DFT results

| Formula | Space group | Case | Theory | Distance from Fe to O (the 2 nearest O) [Å] | Distance from Fe to O (the 3rd nearest O) [Å] | Distance from Fe to O (the 4th nearest O) [Å] | Distance from Fe to O (the 5th to 6th nearest O) [Å] |
|---|---|---|---|---|---|---|---|
| beta-Ga2O3 | C2/m | Fe(i), q = +3, 5 unpaired spins | GGA-PBEsol | 1.85 | 1.94 | 2.10 | 2.32 |